Calculated properties

[r2SCAN+rVV10] hydroxylated α-cristobalite SiO2(101) (single silanols, 4.9 OH/nm²), O atom (in Cl3HOV; bonded to H and V; donating an H bond to O) of the adsorbed product of the step O-H* + VOCl3 → O-VCl3(OH)*, coverage 0.61 per nm² (remark: the product may have lower forms): O–H bond length = 1.03 Å, O–V bond length = 1.68 Å, hydrogen-bond distance from the donated H to the O acceptor = 1.51 Å, height above the topmost non-hydrogen atom of the adsorbate-free surface = 1.4 Å